Simulation summary

DFT-PBE run on GeSb₂Se₂Te₂, freestanding sheet finished: unit cell dimension a = 4.143 angstrom, vertical height h between the lowest and highest atoms = 10.79 angstrom
DFT-PBEsol run on orthorhombic ZnCuO₂(110) surface (Pmma, #51), 7.9 Å film finished: E_vac − E_VBM = 4.8 eV
DFT-PBE run on CaBr2, neutral Br vacancy in a sheet, 36-atom cell (remark: doubtful) finished: CBM depth below vacuum = 3.1 eV
DFT (LDA) run on Y3Ag3PbSi2 (P-6) (remark: doubtful: it includes the strain energy of another functional's geometry) finished: mixing energy relative to YAgPb and YAgSi in the P6̄2m structure = 24.56 meV/atom
DFT-PBE run on monoclinic ZrCS (C2/m, #12) finished: near-Fermi-level density of states (DOS, window half-width ≈ 0.4 eV) = 0.254 states/eV per atom
DFT-PBEsol run on rhombohedral SnSb₂Te₄ (R3̄m, #166), freestanding sheet, 1 layer finished: CBM depth below vacuum = 4.4 eV
PW91 run on tetragonal PtIr (P4/mmm, #123) finished: near-Fermi-level density of states (DOS, window half-width ≈ 0.4 eV) = 1.388 states/eV per atom, unscreened plasma energy averaged over polarisation directions = 8.276 eV, basal-plane Drude plasma energy ħω_p = 8.089 eV, c-axis Drude plasma frequency = 8.637 eV, mean ρ_0 × λ over crystal directions = 4.055 10⁻¹⁶ Ω m², basal-plane resistivity scaling figure of merit (ρ_0λ) = 4.287 10⁻¹⁶ Ω m²
DFT-PBEsol run on AgAl (R-3m), Cu substituting for Ag, 1 in 16 finished: ΔE_sub = 0.0 eV
DFT (LDA) run on tetragonal ZrHfO₄ (I4₁/a, #88), neutral interstitial lithium atom (Liᵢ), 24-atom cell finished: computed largest spacing between adjacent energy levels near the Fermi level = 3.447 eV, computed occupied-unoccupied gap = 0.019 eV
DFT-PBEsol run on normal spinel SnMg₂O₄ (Fd3̄m, #227), indium substitutional on tin (In_Sn), 1 in 4 (remark: doubtful: the moment doesn't fit the electron count, so bands are partly filled on this k-mesh) finished: net spin magnetic moment per cell = 0.729 μB, largest on-site spin moment = 0.101 μB
EAM (force field) run on V (Im-3m), (110) surface, 10.6 Å film finished: γ_surf = 2.1 J/m2 [expt.: V (bcc, Im-3m): mean surface energy = 2.5 J/m²]
rev-vdW-DF2 run on orthorhombic VWS₄ (Pmmn, #59), freestanding sheet, 2 layers finished: DOS at the Fermi level = 0.470 states/eV per atom